First-principles data

formula	case	functional	remark	¹¹⁵In nuclear quadrupole coupling constant (C_Q) [MHz]	asymmetry parameter of the nuclear quadrupole interaction
melt-quenched amorphous InGaZnO<sub>4</sub> (quench rate 270 K/ps)	In atom (bonded to 5 O; 3.48 Å from the defect) at an O vacancy holding one H (charge +1; as H on metal; the missing O was bonded to 2 In and 2 Zn; nearest metals Zn at 2.0 Å, Zn at 2.0 Å, In at 2.1 Å, Zn at 3.2 Å and Ga at 3.3 Å)	r2SCAN	such values missed their lab check, which had only other elements; a learned potential made the glass; includes a lasting rearrangement of the glass	-193	0.67